Q: What does HSE06 give for a substitutional copper impurity at the aluminum site in rhombohedral perovskite AlLaO3 (lowest-energy structure taken separately for each charge) (remark: rough, as the host's stress is far from linear; the supercell may bias an open shell's anisotropy; it may have changed its form; not checked against measurements)?
A: The change in defect formation energy at -2% biaxial strain in the (001) plane for charge state 0 is 127 meV.

Q: What does HSE06 give for a substitutional oxygen impurity at the carbon site in 4H-SiC (lowest-energy structure taken separately for each charge) (remark: a charge isn't stable at this strain; not checked against measurements)?
A: The change in defect formation energy at -2% biaxial strain in the (001) plane for charge state +1, with the Fermi level at the VBM is 189 meV.

Task: estimate the HSE06 result for Li on Zn's site next to Sn on In's site in InGaZnO4 (P2/m) (with its cations ordered, in its lowest form at each charge) (remark: the pair may not be bound; the supercell may bias an open shell's anisotropy; a charge isn't stable at this strain; not checked against measurements).
Answer: change in defect formation energy at -2% biaxial strain in the (001) plane for charge state +1, with the Fermi level at the VBM -135 meV

Task: estimate the HSE06 result for a substitutional calcium impurity at the gallium site in beta-Ga2O3 (lowest-energy structure taken separately for each charge) (remark: the supercell may bias an open shell's anisotropy; it may have changed its form; not checked against measurements).
Answer: change in defect formation energy at -2% biaxial strain in the (001) plane for charge state +1, with the Fermi level at the VBM 522 meV

Q: What does HSE06 give for a substitutional barium impurity at the hafnium site in monoclinic HfO2 (P2_1/c, #14) (lowest-energy structure taken separately for each charge) (remark: it may have changed its form; not checked against measurements)?
A: The change in defect formation energy at -2% biaxial strain in the (001) plane for charge state -2, with the Fermi level at the VBM is 851 meV.